DFT results

formula; symmetry; case; method; remark; result
MoReS4; R3m; at 4.5 GPa; PBE+D3(BJ); -; change in cell volume -6.639 %
BaSrTi2O6; I4mm, No. 107; shear strain of +3% between the [001] and [100] directions; PBE; doubtful; orientationally averaged effective hole mass (harmonic average) 1.285 mₑ